{"formula": "electron-impact fragmentation of CrI₃ gas into a rearranged CrI₂⁺ cation and the atomic anion I⁻", "xc": "ωB97M-V//ωB97X-D3(BJ)", "remark": "not checked against measurements; unsure, as CCSD(T) disagrees", "thermochemical threshold at 0 K [eV]": 7.29}
{"formula": "amorphous HfO2 between TiN(001) electrodes", "case": "Hf atom (bonded to 7 O at 2.08 to 2.83 Å; 2.3 Å from the defect's centre; 3.0 Å into the amorphous HfO2 from the electrode's outer plane) at an O vacancy (4.3 Å into the amorphous HfO2 from the electrode's outer plane) in a stack", "xc": "PBEsol ΔSCF on r2SCAN geometries", "remark": "atoms' shifts narrowly missed their lab check; one small model of the interface; the stack has a lower, rebuilt form; without the defect, a final state screened by an electron from the metal, up to 1 eV under the poorly screened one; a final state screened by an electron from the metal, up to 1 eV under the poorly screened one; the frozen core made Hf's shifts 21% too large in test molecules", "defect-induced shift in the Hf 4f binding energy of the same atom [eV]": -0.27, "Hf 4f chemical shift due to initial-state effects, relative to the same atom in the defect-free system [eV]": -0.21, "final-state term of ΔEB(Hf 4f) relative to the same atom in the defect-free model [eV]": -0.06}
{"formula": "Si(100)-2×1 with both atoms of every dimer capped by a single H", "case": "reaction Si-H* + SiMe3Cl → Si-Cl* + SiHMe3 (ligand's swap with surface hydrogen), cell cross-section 1.18 nm² parallel to the surface", "xc": "r2SCAN+rVV10", "remark": "the saddle covers only part of the step", "TS distance between the Si and Cl atoms that become bonded [Å]": 3.33, "TS distance between the Si and H atoms that become bonded [Å]": 1.65, "transition-state interatomic distance of the Si–H bond broken in the reaction [Å]": 1.59, "transition-state interatomic distance of the Si–Cl bond broken in the reaction [Å]": 2.84, "lower bound on the TS imaginary frequency [cm-1]": 89}
{"formula": "SiH₃CH₃ on Si-terminated tetragonal WSi₂(112)", "xc": "detailed balance with unit sticking on optB88-vdW//rev-vdW-DF2", "remark": "the same calculation in rev-vdW-DF2 missed its lab check on binding energies", "log10 of the desorption rate constant in s⁻¹ at 200 °C": 11.1, "log10 of the desorption rate constant in s⁻¹ at 300 °C": 11.6, "log10 of the desorption rate constant in s⁻¹ at 400 °C": 12.0}
{"formula": "amorphous Si4O5N2", "case": "reaction Si-N + NH3 → Si-NH2 + H-N of one molecule with one Si-N bond, at one 1.76 Å bond picked as typical, with the attacked Si bonded to 3 O and 1 N, and the leaving N to 3 Si at angles of 111° and 119° to the bond", "xc": "rev-vdW-DF2 on r2SCAN+rVV10 geometries", "remark": "not checked against measurements; a learned potential made the glass", "initial-state energy (molecule next to the bond) referenced to the free gas and the bare glass [eV]": 0.06}
{"formula": "α-cristobalite SiO₂(101) with single silanols (one OH per surface Si) at 4.9 per nm²", "case": "reaction O-Ru(C5H5)* + HCOOH → O-Ru(O2CH)* + CpH (co-reactant's ligand exchange; following O-H* + RuCp2 → O-Ru(C5H5)* + CpH; the grafted Ru is bonded to one O and one OH of the surface), cell cross-section 1.63 nm² parallel to the surface", "xc": "HSE06-D3(BJ)//r2SCAN+rVV10", "remark": "not checked against measurements; other bonds change too", "E_rxn (separated products vs. separated reactants) [eV]": 1.64}
{"formula": "gaseous Si(SiH3)Cl", "case": "name: chloro(silyl)silicon", "xc": "ωB97M-V without VV10//ωB97X-D3(BJ)", "remark": "not checked against measurements", "static isotropic electronic polarizability α_iso [Å3]": 11.7}
{"formula": "amorphous AlOF model", "case": "ligand transfer F* + TiCl4 → Cl* + TiFCl3, which hands Cl to a top Al atom (originally bonded to 4 F and 2 O), simulation cell with a 1.39 nm² cross-section parallel to the surface", "xc": "ωB97M-V//r2SCAN+rVV10", "remark": "r2SCAN+rVV10 missed its lab check on barriers; a higher saddle may lie on the way; a lower path may exist; one site of one small amorphous model; the barrier may be largely the molecule's release from another site; the product has a lower form; the starting site has a lower form", "overall barrier including desorption (largest rise from any state to a later one) [eV]": 2.62}
{"formula": "clean TiN (100) facet", "case": "tricarbonyl(2,3-dimethylbutadiene)ruthenium adsorbed on a full inhibitor layer of bis(dimethylamino)dimethylsilane (bound by SiMe2(NMe2)2 → SiC4H12N* + C2H6N*; 1.1 per nm²), lateral cell area 1.78 nm², under 10 Pa of gas", "xc": "transition-state theory on optB88-vdW//r2SCAN+rVV10", "remark": "not checked against measurements; with estimated vibrations", "base-10 logarithm of the equilibrium fractional coverage of the intact adsorbate at 250 °C, without reactions": -7.3}
{"formula": "hexagonal BN", "case": "interstitial F atom (Fᵢ), using elemental reference phases for the atomic chemical potentials", "xc": "r2SCAN+rVV10 with HSE06 band edges", "remark": "a lower state may be missing; not checked against measurements", "formation energy ΔEf with the Fermi level at the center of the bandgap [eV]": -1.62, "favoured charge state with the Fermi energy at the middle of the band gap [e]": -1}
{"formula": "reaction in water of the HF₂⁻ anion with the silicon nitride model compound Si(NHSiH₃)(NH₂)₂-NH₂ to break the Si–N bond", "case": "associative alternative to the lowest reaction path identified, at 1 M etchant with 3 more explicit waters", "xc": "r2SCAN-D4/SMD//B3LYP-D4", "remark": "this method missed its lab check; ωB97M-V's Si-N barriers are far below those from measured etch rates", "activation free energy at 25 °C (largest rise from the reactants or any earlier minimum) [kJ/mol]": 28.0}
{"formula": "bare W(110)", "case": "full inhibitor layer of ethanethiol (bound by EtSH → C2H5S* + ½ H2), 1.48 nm² cell, 6.1 molecules per nm²", "xc": "r2SCAN+rVV10", "remark": "the full layer's count is a toss-up", "electron work function [eV]": 2.93}